At the RPBE ΔSCF on r2SCAN+rVV10 geometries level, a surface Cu atom (bonded to 9 Cu, and to Al and Cl of the adsorbate; 0.1 Å above the adsorbate-free surface's top heavy atom) beside reacted Al2Cl6 (split into Al2Cl5 (on Cu) and Cl (on Cu)) on adsorbate-free Cu(111) (coverage 1.14 per nm²) (remark: its lab check passed, but had no case like this; other products may be lower) shows a BE(Cu 2p3/2) relative to the Fermi edge with single-line experimental calibration of 932.72 eV and a ΔBE(Cu 2p3/2) vs. the substrate peak of -0.09 eV.
According to r2SCAN ΔSCF on r2SCAN+rVV10 geometries, a surface Cu atom (bonded to O; 2.8 Å below the adsorbate-free surface's top heavy atom) beside the adsorbed product of the step HfCl4 → HfCl3* + Cl* on bare Cu2O(111) (coverage 0.81 per nm²) (remark: its lab check passed, but had no case like this; another termination may be more stable; the surface is metastable, as it has a lower form; its calibration, in a metal, may not carry over; the product may have lower forms; less sure, as electrons probably drifted into a level that the hole pulls down; less sure for a transition metal in a compound) has a Cu 2p3/2 core-level binding energy (CLBE, from the surface's pre-adsorption vacuum level, aligned to one measured peak) of 937.40 eV.